First-principles data

| crystal | space group | system | functional | result |
|---|---|---|---|---|
| CuPt2S4 | Fd-3m | temperature: 300 | Boltzmann equation in r2SCAN | mean width of the phonons, as a share of their frequency, at 300 K by the Boltzmann equation in r2SCAN 1.68 %; share of the lattice thermal conductivity that is tunnelling between modes at 300 K by the Boltzmann equation in r2SCAN 2.81 % |
| Tl2SiSe3 | P-1, No. 2 | - | Boltzmann equation in r2SCAN+rVV10 | mean width of the phonons, as a share of their frequency, at 300 K by the Boltzmann equation in r2SCAN 8.54 % |
| Sn2Li4H | Cmmm, No. 65 | - | Boltzmann equation in r2SCAN | mean width of the phonons, as a share of their frequency, at 300 K by the Boltzmann equation in r2SCAN 10.71 % |
| GaAuTeSe | Cc, No. 9 | - | Boltzmann equation in r2SCAN+rVV10 | mean width of the phonons, as a share of their frequency, at 300 K by the Boltzmann equation in r2SCAN 13.10 % |
| TaTl3Se4 | I-43m, No. 217 | - | Boltzmann equation in r2SCAN+rVV10 | mean width of the phonons, as a share of their frequency, at 300 K by the Boltzmann equation in r2SCAN 15.76 % |
| ScAsS | Pnma | temperature: 300 | Boltzmann equation in r2SCAN | mean width of the phonons, as a share of their frequency, at 300 K by the Boltzmann equation in r2SCAN 0.95 %; share of the lattice thermal conductivity that is tunnelling between modes at 300 K by the Boltzmann equation in r2SCAN 2.29 % |
| SbSe | P-3m1, No. 164 | - | Boltzmann equation in r2SCAN+rVV10 | mean width of the phonons, as a share of their frequency, at 300 K by the Boltzmann equation in r2SCAN 10.17 % |
| CuHg2InSe4 | I-42m | temperature: 300, grain: 20 | Boltzmann equation in r2SCAN+rVV10 | mean width of the phonons, as a share of their frequency, at 300 K by the Boltzmann equation in r2SCAN 4.93 %; share of the lattice thermal conductivity that is tunnelling between modes at 300 K by the Boltzmann equation in r2SCAN 9.26 % |
| Sn12SrNa10 | I-43m, No. 217 | - | Boltzmann equation in r2SCAN+rVV10 | mean width of the phonons, as a share of their frequency, at 300 K by the Boltzmann equation in r2SCAN 4.85 % |
| CuAcOS | P4/nmm, No. 129 | - | Boltzmann equation in r2SCAN | mean width of the phonons, as a share of their frequency, at 300 K by the Boltzmann equation in r2SCAN 20.69 % |
| Y3InO6 | Ia-3 | temperature: 300, grain: 20 | Boltzmann equation in r2SCAN | mean width of the phonons, as a share of their frequency, at 300 K by the Boltzmann equation in r2SCAN 1.72 % |
| Pm3TlTe2 | C2/c, No. 15 | - | Boltzmann equation in r2SCAN+rVV10 | mean width of the phonons, as a share of their frequency, at 300 K by the Boltzmann equation in r2SCAN 0.49 % |